DFT results

A surface Ru atom (bonded to O and 9 Ru, and to C of the adsorbate; 1.1 Å below the adsorbate-free surface's top heavy atom) beside intact adsorbed hexafluoroacetylacetone (enol) on O-precovered Ru(0001) (0.25 ML, hcp sites, 2×2) (areal coverage of 0.99 per square nanometer) was studied in r2SCAN on r2SCAN+rVV10 geometries, where its ground-state partial charge on Ru from Bader analysis equals 0.31 e and its QTAIM charge of Ru in the presence of the core hole, including the hole's charge equals -0.03 e.